* clean Ru(0001), C atom (bonded to H, 2 C and Hf; one of 5 alike) of intact adsorbed HfCp2Me2, coverage 0.99 per nm²: RPBE ΔSCF on r2SCAN+rVV10 geometries (remark: its lab check passed, but had no case like this; at best metastable, as a reacted form is lower; a charge-transfer final state, so the main line may lie higher) carbon 1s electron binding energy below the Fermi level after calibration against a single experimental peak 285.18 eV
* aluminum nitride (AlN), substitutional Y on the Al site, neutral, 1e20 defects/cm³, 300 K, relaxation-time approximation: r2SCAN + T-matrix and Boltzmann transport (remark: this method missed its lab check) frequency up to which the spectral thermal conductivity integrates to 50% of κ_lat 6.1 THz, phonon mean free path ℓ at which the normalised accumulated κ is 50% 78 nm
* N_O defect in a-In-Zn-O (In/Zn = 5/1), at an O site originally bonded to In at 2.04 Å, In at 2.11 Å, In at 2.15 Å: HISS (remark: a learned potential made the glass; not checked against measurements, and a related check on crystals missed; a single hole may be bound too weakly; one site in one model) (0/1+) level's depth below the conduction band minimum 1.61 eV, (1-/0) level's depth below the conduction band minimum 0.54 eV, (0/1+) level relative to the valence band maximum 1.03 eV, (1-/0) level relative to the valence band maximum 2.11 eV
* reaction 2 Ru(C6H6)(chd)(g) + 3 SiH4(g) → Ru2Si3(s) + 4 C6H6(g) + 8 H2(g), chd: 1,3-cyclohexadiene: ωB97M(2) with measured sublimation enthalpies and rev-vdW-DF2's formation energy of the solid (remark: the same calculation in ωB97M-V missed its lab check) enthalpy of reaction at 298 K -4.52 eV
* gas-phase ion-pair formation e⁻ + Nb(NtBu)H2 → Nb(NtBu)H⁺ + H⁻ + e⁻: ωB97M-V//ωB97X-D3(BJ) (remark: not checked against measurements) thermodynamic energy threshold E_thr at 0 K 8.76 eV
* a-In–Ga–Zn–O with cation ratio In:Ga:Zn = 3:1:1, O atom (bonded to 4 In; 2.53 Å from the defect) at an O vacancy holding one H (charge -1; as H on metal; the missing O was bonded to 2 In and 1 Zn; nearest metals Ga at 1.1 Å, Zn at 1.8 Å, Zn at 2.0 Å, In at 3.3 Å and Zn at 3.4 Å): DFT (r2SCAN) (remark: not checked against measurements; a learned potential made the glass; it may ionize in a larger cell; metals trap two of the electrons, and in HSE06 such forms are almost never as stable as charge +1; without the cell's charged background, about 0.2 eV higher per unit of positive charge; with the core hole its sign may differ) initial-state ΔBE(O 1s) vs. the O mean in the defect-free film -0.02 eV, O 1s BE shift (initial state only, same atom, defective minus pristine) -0.17 eV
* Mg at the Σ7 (321)[-111] symmetric tilt grain boundary in fcc Cu, substituting for Cu 0.5 Å from the boundary plane, one solute atom per 0.96 nm²: DFT (r2SCAN) (remark: this method missed its lab check) impurity segregation energy with respect to the substitutional position in bulk Cu (negative = attractive) -0.31 eV
* AlB2-type niobium diboride (P6/mmm), r2SCAN structure: r2SCAN + SOC + Boltzmann transport with a constant relaxation time (remark: the same calculation in r2SCAN missed its lab check on Hall coefficients for a constant mean free path) weak-field ordinary Hall coefficient at 295 K with the magnetic field along the a axis -1.29 ×10⁻¹⁰ m³/C, ordinary Hall resistivity per unit field ρH/B at 295 K for weak B along c (negative for electron-like conduction) -0.855 ×10⁻¹⁰ m³/C, direction-averaged initial slope dρ_H/dB of the ordinary Hall resistivity at 295 K (negative if electron-like) -1.14 ×10⁻¹⁰ m³/C
* a-In–Ga–Zn–O with cation ratio In:Ga:Zn = 4:2:3, O atom (bonded to 2 In and 2 Zn at 2.01 to 2.17 Å), defect-free, quenched sample 5: r2SCAN with semicore states (remark: such values missed their lab check; a learned potential made the glass) C_Q(¹⁷O) 3.22 MHz
* 4H-silicon carbide, vacancy–As defect pair (v(C)–As(Si)), 4H polytype, charge +1, on the C site with 4 Si at 1.88 to 1.90 Å and the Si site with 4 C at 1.89 to 1.90 Å, atom: As with 3 C at 1.97 Å, part of the defect: PBEsol ΔSCF on r2SCAN geometries (remark: such values missed their lab check) As 3d BE shift referenced to the arsenic-on-silicon defect with charge +1 -1.38 eV
* bcc Ta Σ3[1-10](22-1)/(001) ATGB: DFT (r2SCAN) (remark: not checked against measurements) work of separation from the relaxed surface energies of the pristine crystal 4.63 J m⁻², work of cohesion of the perfect crystal across the grain-boundary planes 5.54 J m⁻²
* the gas-phase reaction GaF3(OH2) → GaF3 + H2O: a collision-limit estimate on r2SCAN-D4//PBE0-D3(BJ) (remark: not checked against measurements) log10 of the upper limit to the high-pressure-limit rate constant (s⁻¹) at 200 °C 4.8, log10 of the upper limit to the high-pressure-limit rate constant (s⁻¹) at 300 °C 6.8, log10 of the upper limit to the high-pressure-limit rate constant (s⁻¹) at 400 °C 8.1
* SiClF* → SiCl* + F* on Ru/Si-terminated RuSi(110) with the CsCl structure: optB88-vdW//rev-vdW-DF2 (remark: not checked against measurements) energy of reaction with all species adsorbed separately 0.62 eV
* non-crystalline SiO2 with 4.1 OH groups per square nanometre and Ru(CO)3(tmm·H) grafted onto O by reaction of Ru(tmm)(CO)3 with a surface O-H group, H2 adsorbed, 1.45 nm² cell: r2SCAN+rVV10 (remark: one patch of a glass that a learned potential made; the slab has a lower form) nearest-neighbor distance from the molecule's H to surface O 2.54 angstrom, net QTAIM (Bader) charge of the adsorbed species 0.00 e
* loss of neutral NH2 on electron ionization of gas-phase As(NH2) to leave As⁺ and 2 free electrons: r2SCAN-D4//ωB97X-D3(BJ) (remark: not checked against measurements; a ground state's spin is unsure; an atom's spin-orbit lowering may be too small) thermodynamic energy threshold E_thr at 0 K 12.57 eV
* antipolar orthorhombic (Pbca) ZrO2 where Ca occupies 3.12% of the cation sites and the O sublattice has 1.56% compensating and 1.56% uncompensated vacancies, stress-free, one quasi-random Zr31CaO62 cell: DFT (PBEsol) (remark: not checked against measurements) energy relative to the polar orthorhombic Pca2_1 phase -9.4 meV per formula unit